Calculated properties

formula & space group & method & remark & ΔE$_f$ [eV/atom] & measured \\
\hline
TaW2MoP4 & Pmm2 & SCAN & - & -0.5 & - \\
tetragonal Ti$_4$W intermetallic & I4/m & AM05 & doubtful: it includes the strain energy of another functional's geometry & 0.0 & - \\
hexagonal sodium platinum boride (NaPt$_3$B) & P6/mmm & HSE06 & - & -0.5 & - \\
tetragonal Cs$_2$TeCl$_4$IBr & I4mm & r2SCAN & - & -1.4 & - \\
orthorhombic Nb$_2$PtAu intermetallic & Cmmm & revTPSS & doubtful: it includes the strain energy of another functional's geometry & -0.4 & - \\
monoclinic vanadium arsenide (VAs$_4$) & C2/c & r2SCAN & - & -0.2 & - \\
TiMoSi2 & Immm & MACE-MPA-0 (machine-learned potential) & - & -0.4 & - \\
trigonal Ga$_4$Al$_2$As$_3$P$_3$ & P3m1 & PBEsol & - & -0.4 & - \\
Sr3Si5 & P-62m & r2SCAN & - & -0.4 & - \\
Hg4ZnS2Se3 & Imm2 & r²SCAN+SOC & - & -0.4 & - \\
orthorhombic ordered In$_{0.2}$Ga$_{0.6}$Al$_{0.2}$P & Imm2 & PET-OMat-S (machine-learned potential) & - & -0.4 & - \\
Nb2CoSi2 & Immm & PBEsol & - & -0.8 & - \\
In2Al3As3Sb2 & Imm2 & AM05 & - & -0.2 & - \\
tetragonal AgBGeO$_4$ & I$\bar{4}$ & MS2 & doubtful: it includes the strain energy of another functional's geometry & -1.5 & - \\
monoclinic ScPS$_2$Se$_2$ & C2 & r²SCAN+D3(BJ) & - & -0.9 & - \\
tetragonal Ag$_2$BC$_2$ & I4/mmm & PET-OMat-S (machine-learned potential) & - & 1.1 & - \\
SrMgCdAs2O8 & R3 & PBEsol & - & -1.9 & - \\
cubic lead chloride (PbCl$_3$) & Fm$\bar{3}$m & vdW-DF & - & -0.9 & - \\
orthorhombic V$_3$Li intermetallic & Cmmm & SevenNet-l3i5 (machine-learned potential) & - & 0.2 & - \\
monoclinic hafnium tin sulfide (HfSn$_3$S$_8$) & P2 & PET-OMAD-S (machine-learned potential) & - & -0.6 & - \\
HfTaTi2N4 & I4/mmm & N12 & - & -1.5 & - \\
cubic CaCu$_4$Cd intermetallic & F$\bar{4}$3m & rSCAN & doubtful: it includes the strain energy of another functional's geometry & -0.1 & - \\
rhombohedral cesium lithium antimonide (CsLi$_2$Sb) & R$\bar{3}$m & PET-MAD-S 1.6 (machine-learned potential) & - & -0.7 & - \\
tetragonal NbTi$_3$ intermetallic & I4/mmm & r2SCAN & - & 0.1 & - \\
monoclinic calcium tantalum niobium oxide (CaTaNbO$_6$) & Cm & r²SCAN+rVV10 & - & -3.2 & - \\
rhombohedral Ba$_2$Au$_3$ intermetallic & R$\bar{3}$m & HSE06 & - & -0.7 & - \\
La2Se3 & Fddd & rVV10 & doubtful: it includes the strain energy of another functional's geometry & -1.9 & La2Se3 (I-43d): formation enthalpy -933.5 kJ/mol \\
monoclinic magnesium zinc chloride (MgZn$_2$Cl$_6$) & C2/m & rVV10 & - & -1.5 & - \\
MgCd4O5 & I-4 & PBEsol+D3(BJ) & doubtful: it includes the strain energy of another functional's geometry & -1.3 & - \\
tetragonal Cu$_2$NiAl$_3$ intermetallic & P4/mmm & HSE06 & - & -0.4 & - \\
Ag2Cu3In & P-62m & LDA & - & 0.1 & - \\
MgCaS2 & R-3m & PET-OMat-S (machine-learned potential) & - & -1.8 & - \\